gaseous TaFCl3 (name: trichlorofluorotantalum) was studied in ωB97M-V//ωB97X-D3(BJ) (remark: not checked against measurements; spin-contaminated), where its adiabatic electron affinity equals 1.99 eV and its anion vertical detachment energy equals 2.93 eV.
Within r2SCAN+rVV10, In adatom on free-standing O-doped 1H-WSe2 monolayer (one upper-face Se replaced by O) (adsorption minimum, atom coming from beneath the sheet) (remark: this method missed its lab check) is found to have a height above the sheet's mid-plane of -3.91 Å.
Within PBEsol on r2SCAN+rVV10 geometries, a free-standing (001) film of 6 cation layers cut from polar orthorhombic (Pca21) HfO2 (polar axis c, with 1 NH3 taken up on each face per 26 Å² cell, faces named by its polarization as cut) (remark: not checked against measurements; the film left that phase as it relaxed, and what it became depends on the search; rough, as the bare film leaves this phase) is found to have an energy change from the bare film (per NH3 taken up, negative if favorable) of -1.107 eV.
a shorted capacitor of wurtzite Al0.86Sc0.14N (0001) between Pt(111) electrodes (8 cation planes thick, ordered alloy with zigzag chains of the rarer cation, fcc Pt strained to fit the film, abrupt single-domain model) was studied in r2SCAN+rVV10 (remark: not checked against measurements), where its out-of-plane electric field in the film (negative if it opposes the polarization) equals 1.3 MV/cm.
The removal of one surface atom as SiO(g) on 4H-SiC(0001), with one H on each top Si atom, after adsorbing 24.4 O per nm² (0.98 nm² cell) was studied in HSE06//r2SCAN+rVV10 (remark: not checked against measurements; a rebuilt layer, which a real surface needn't reach; an upper bound; on the hexagonally stacked one of this polytype's two terraces), where its removal energy (at the easiest site found, with any ligands taken from the surface) equals 8.54 eV.
The reaction O-H* + HfCl4 → O-HfCl3* + HCl at a full inhibitor layer of acetylacetone (enol) (bound by Hacac + OH* → C5H7O2* + H2O; 3.0 per nm²) on hydroxylated m-ZrO2(-111), bridging OH coverage 4.5 nm⁻² (surface cell area 1.33 nm², p = 10 Pa) was studied in transition-state theory on optB88-vdW//r2SCAN+rVV10 (remark: not checked against measurements; from a constrained structure, not a true saddle; with estimated vibrations), where its log10 of the net rate per site in s⁻¹, ignoring competing reactions (150 °C) equals -4.3, its log10 of the net rate per site in s⁻¹, ignoring competing reactions (250 °C) equals -3.6 and its log10 of the net rate per site in s⁻¹, ignoring competing reactions (350 °C) equals -3.0.
the gas-phase reaction SiH3Me + HF → SiH2MeF + H2 was studied in PBE0-D3(BJ) (remark: not checked against measurements; the barrier from the reactants' complex may be much higher), where its activation enthalpy at 298 K (one step, from separated reactants) equals 114.6 kJ/mol and its activation entropy at 298 K and 1 bar (one step, from separated reactants) equals -121 J/(mol K).
the reaction Ir(chd)* → Ir* + chd* on Ir(111) (chd: 1,3-cyclohexadiene) was studied in harmonic transition-state theory on optB88-vdW//rev-vdW-DF2 (remark: the same calculation in rev-vdW-DF2 missed its lab check on barriers; DFT didn't follow the whole path), where its log10 of the forward rate constant in s⁻¹ (200 °C) equals 0.1, its log10 of the forward rate constant in s⁻¹ (300 °C) equals 2.0, its log10 of the forward rate constant in s⁻¹ (400 °C) equals 3.3 and its log10 of the backward rate constant in s⁻¹ (300 °C, per site at unit coverages) equals 8.1.
Within DFT-HSE06, O interstitial defect in a low-density amorphous InGaZnO4 network (4.75 g cm⁻³) (at a site where it rests at charge 0 as a peroxide ion, with O bonded to Ga at 1.90 Å, In at 2.28 Å, and O bonded to Zn at 2.15 Å, In at 2.25 Å, In at 2.26 Å) (remark: a learned potential made the glass; not checked against measurements, and a related check on crystals missed; the RPA puts such levels lower in energy; one site in one model; includes a lasting rearrangement of the glass) is found to have a transition level below conduction band (0/-2) of 1.12 eV.
Within DFT-PBEsol, Cu (Fm-3m, #225) (shear plane (111), shear direction [11-2], constant isotropic confining pressure 8 GPa, all other stresses relaxed, stress and strain zeroed after pressurization) is found to have a true shear stress (at 17.5% shear strain) of 2.58 GPa.
Within collision-limit rate theory on PW6B95-D3(BJ)//ωB97X-D3(BJ), the gas-phase conversion of IrCl(CO)3 to Ir(HCOO)(CO)3 via protonolysis by HCOOH with release of HCl (remark: the same calculation in ωB97M-V missed its lab check on rates; no saddle was found, and the real rate may be far lower; a second search found a slower path, over a saddle) is found to have a log10 of an upper bound on the rate constant in cm³ molecule⁻¹ s⁻¹ (100 °C, high-pressure limit) of -16.9, a log10 of an upper bound on the rate constant in cm³ molecule⁻¹ s⁻¹ (200 °C, high-pressure limit) of -15.5, a log10 of an upper bound on the rate constant in cm³ molecule⁻¹ s⁻¹ (300 °C, high-pressure limit) of -14.6 and a log10 of an upper bound on the rate constant in cm³ molecule⁻¹ s⁻¹ (400 °C, high-pressure limit) of -14.0.
The reaction BH3(g) + H* → BH2* + H2(g) (exchange with a surface group; the two bonds swap partners) at a surface Si atom on hydrogen-passivated silicon (110) surface (in-plane supercell area 1.25 nm²) was studied in HSE06-D3(BJ)//r2SCAN+rVV10 (remark: not checked against measurements), where its adsorption energy before reaction (negative if bound) equals -0.88 eV, its reaction energy (from the separated reactants to the separated products) equals 0.07 eV, its reaction energy (from the separated reactants to the adsorbed products, before desorption) equals 0.01 eV and its desorption energy of the gaseous product equals 0.06 eV.
Within DFT-r2SCAN, B in an interstitial position in bixbyite Sc2O3 (in the energetically most favorable arrangement on its migration route) (remark: a rival form or path lies close; not checked against measurements) is found to have a lowest principal value of the elastic dipole (positive if it expands the crystal) (charge +3, Fermi level at the valence band top) of 9.9 eV, a middle principal value of the elastic dipole (positive if it expands the crystal) (charge +3, Fermi level at the valence band top) of 13.7 eV and a highest principal value of the elastic dipole (positive if it expands the crystal) (charge +3, Fermi level at the valence band top) of 16.4 eV.
Cl-covered cubic TaN(100) at a coverage of 15.6 Cl atoms/nm², starting from the clean surface (0.77 nm² slab cell) was studied in r2SCAN+rVV10 (remark: a rebuilt layer, which a real surface needn't reach; r2SCAN+rVV10's magnetism here may be an artefact; the slab may be too thin; the starting surface has a lower form), where its mean Bader charge before the modification (surface Ta bonded to 1 Cl of the added atoms) equals 1.94 e, its mean Bader charge after the modification (surface Ta bonded to 1 Cl of the added atoms) equals 2.07 e, its mean length of the intact back bonds to N before the modification (surface Ta bonded to 1 Cl of the added atoms) equals 2.191 Å and its mean length of the intact back bonds to N after the modification (surface Ta bonded to 1 Cl of the added atoms) equals 2.194 Å.
the gas-phase reaction HfCl4 → HfCl3 + Cl was studied in a collision-limit estimate on ωB97M(2)//PBE0-D3(BJ) with Lindemann falloff (remark: not checked against measurements), where its log10 of an upper bound on the rate constant in s⁻¹ (300 °C, in 100 Pa of N2) equals -28.6.
Within binary-encounter-Bethe (BEB) theory on Hartree-Fock orbitals with an ωB97M-V threshold, gaseous WF3Cl (name: chlorotrifluorotungsten) (remark: not checked against measurements; Hartree-Fock's electronic state may differ from DFT's; a ground state's spin is unsure) is found to have an electron-impact ionization rate coefficient (Maxwellian electrons, kT = 2 eV) of 1.5e-16 m³/s, an electron-impact ionization rate coefficient (Maxwellian electrons, kT = 3 eV) of 1.2e-15 m³/s, an electron-impact ionization rate coefficient (Maxwellian electrons, kT = 5 eV) of 8.6e-15 m³/s and an electron-impact ionization rate coefficient (Maxwellian electrons, kT = 10 eV) of 5.1e-14 m³/s.
Within r2SCAN with HSE06 band edges, Pt on Zn's site in wurtzite ZnO (P63mc) (remark: a charge may not be stable) is found to have a highest stable charge of 3 e.
Within r2SCAN+rVV10, the P21/c monoclinic phase of Hf0.5Zr0.5O2 with Sc dopants at 6.25% of cation sites and charge-neutralizing O vacancies at 1.56% of sites (epitaxially strained to the (111) plane of the polar phase at +3% biaxial strain, in its own lowest-energy orientation, single Hf15Zr15Sc2O63 SQS) (remark: not checked against measurements) is found to have a shortest edge of the pseudocubic cell of 4.982 Å, a middle edge of the pseudocubic cell of 5.146 Å and a longest edge of the pseudocubic cell of 5.331 Å.
a single F adatom on uncoated TiN(100) was studied in rev-vdW-DF2 (remark: the same calculation in r2SCAN+rVV10 missed its lab check on barriers), where its hopping diffusion barrier in the easiest direction equals 0.846 eV.
the gas-phase bond fission of OsO2Cl2 yielding OsOCl2 + O was studied in PBE0-D3(BJ)//ωB97X-D3(BJ) (remark: not checked against measurements), where its bond dissociation energy at 0 K equals 4.65 eV.
the gas-phase reaction Al(CH3CH(CH3)O)(CH3)2 + SiF(OH)(OSiH3)2 → Al(OSiF(OSiH3)2)(CH3)2 + CH3CH(CH3)OH (second reactant: a molecular model of a silanol beside a fluoride; surface modeled: silica) was studied in ωB97M-V//ωB97X-D3(BJ) (remark: not checked against measurements; no saddle was found, and the real rate may be far lower; the pair has a much lower bound form, so the molecule may stay on the site instead; one step's saddle wasn't found in DFT), where its log10 of an upper bound on the reaction probability per collision (400 °C, high-pressure limit) equals -0.1.
Within transition-state theory on rev-vdW-DF2//r2SCAN+rVV10, the reaction Mo(CO)6 → Mo(CO)5* + CO* at a full inhibitor layer of 1,3-dimethylimidazol-2-ylidene (bound by IMe → C5H7N2* + ½ H2; 2.6 per nm²), less one molecule per cell, on bare molybdenum(110) (surface cell area 1.54 nm², p = 10 Pa) (remark: not checked against measurements; from a constrained structure, not a true saddle; with estimated vibrations) is found to have a log10 of the net rate per site in s⁻¹, ignoring competing reactions (150 °C) of 4.2, a log10 of the net rate per site in s⁻¹, ignoring competing reactions (250 °C) of 4.2 and a log10 of the net rate per site in s⁻¹, ignoring competing reactions (350 °C) of 4.1.
A C atom (bonded to 3 H and N; one of 2 alike) of gaseous 2-dimethylaminoethanol (Hdmae) (isolated molecular species) was studied in HSE06 ΔSCF on r2SCAN+rVV10 geometries, where its core-level C 1s binding energy (from the vacuum level, calibrated to one measured line) equals 291.50 eV and its core-level C 1s binding-energy shift (relative to C bonded to 4 H in gaseous CH4) equals 0.66 eV.
An O atom (bonded to 3 In and 1 Ga; 3.75 Å from the defect) at interstitial H (charge +1; as a hydroxyl; nearest metals Ga at 2.4 Å, Zn at 2.6 Å, In at 2.7 Å, Ga at 2.8 Å and In at 2.9 Å) in amorphous In-Ga-Zn oxide (In:Ga:Zn = 2:2:1) was studied in DFT-r2SCAN (remark: such values missed their lab check; a learned potential made the glass), where its quadrupole coupling C_Q of ¹⁷O equals -2.05 MHz and its field-gradient asymmetry η equals 0.79.
Within RPBE//r2SCAN+rVV10, the reaction O-SiH2I* + OH → O-SiH2(OH)* + I (ligand's substitution by a radical; following O-H* + SiH2I2 → O-SiH2I* + HI; the grafted Si is bonded to one O of the surface) on α-cristobalite SiO2(101) terminated by 4.9 non-geminal single silanol groups per nm² (in-plane supercell area 1.63 nm²) (remark: not checked against measurements; no saddle was found) is found to have an overall barrier (largest rise from any state to a later one, desorption included) of 0.00 eV.
Within optB88-vdW//rev-vdW-DF2, the reaction [RuCl2(CO)3]2(g) → 2 Ru(s) + 3 C(s) + 3 CO2(g) + 2 Cl2(g) (remark: this method missed its lab check, putting depositions too far uphill) is found to have an electronic reaction energy of 2.59 eV, a reaction free energy with each gas at 1 bar (200 °C) of 0.33 eV, a reaction free energy with each gas at 1 bar (300 °C) of -0.11 eV and a reaction free energy with each gas at 1 bar (400 °C) of -0.54 eV.
CsCl-type RuAl(110) with one surface Al vacancy per cell (101 Å² surface supercell) was studied in r2SCAN + Boltzmann transport (remark: this method missed its lab check on pure metals), where its diffuseness 1 - p of electron scattering (share of drift momentum lost, 0 if specular) equals 0.758, its added resistivity times thickness per surface of a thick film (averaged over current directions) equals 8.26 μΩ cm nm, its added resistivity times thickness per surface of a thick film (current along [001]) equals 4.10 μΩ cm nm, its added resistivity times thickness per surface of a thick film (current along [1-10]) equals 12.42 μΩ cm nm, its diffuse-scattering cross-section per defect equals 34.9 Å² and its rise in resistivity times thickness over the clean surface's, scaled to one defect per nm² equals 3.80 μΩ cm nm.
a free pair of neutral helium and antimony atoms (lowest electronic state found, head-on collision, vs. center-of-mass energy) was studied in scalar-relativistic LDA (remark: not checked against measurements), where its distance of closest approach (at 1 eV) equals 2.049 Å, its distance of closest approach (at 3 eV) equals 1.506 Å, its distance of closest approach (at 10 eV) equals 1.185 Å, its distance of closest approach (at 30 eV) equals 0.938 Å, its distance of closest approach (at 100 eV) equals 0.677 Å and its distance of closest approach (at 300 eV) equals 0.4601 Å.
the transition state of the gas-phase protolysis WH2Cp2 + CH3OH → WH(CH3O)Cp2 + H2 (S = 0 pathway) was studied in ωB97X-D3(BJ), where its H-H distance (forming bond) equals 0.99 Å and its H-H Mayer bond order (forming bond) equals 0.56.
Within DFT-r2SCAN, an O atom (bonded to 3 Ga; 3.22 Å from the defect) at an O vacancy (charge +2; the missing O was bonded to 1 In, 2 Ga and 1 Zn; nearest metals Ga at 2.4 Å, Zn at 2.5 Å, In at 2.5 Å, Ga at 2.8 Å and Ga at 3.6 Å) in a-InGaZnO (In:Ga:Zn = 1:2:1) (remark: not checked against measurements; a learned potential made the glass; without the cell's charged background, about 0.2 eV higher per unit of positive charge; with the core hole its sign may differ) is found to have an initial-state O 1s binding-energy shift (relative to its element's mean in the defect-free film) of -0.04 eV and an initial-state O 1s binding-energy shift (relative to the same atom without the defect) of -0.16 eV.
Within PBEsol ΔSCF on HSE06 geometries, a Ga atom (bonded to 4 O at 1.81 to 1.90 Å; 0.4 Å into the amorphous In3GaZn2O8 from the interface) in a stack of amorphous Al2O3 on amorphous In3GaZn2O8 (remark: atoms' shifts narrowly missed their lab check; one small model of the interface) is found to have a core-level Ga 2p binding-energy shift (relative to the mean line inside the amorphous In3GaZn2O8) of -0.02 eV, an initial-state part of the Ga 2p shift (relative to the mean line inside the amorphous In3GaZn2O8) of -0.20 eV and a final-state (screening) part of the Ga 2p shift (relative to the mean line inside the amorphous In3GaZn2O8) of 0.18 eV.
CH2CHCCH(a) → CHCHCCH(a) + H(a) on the Rh(211) facet was studied in RPBE//rev-vdW-DF2 (remark: not checked against measurements), where its reaction energy (each species adsorbed separately) equals 0.07 eV.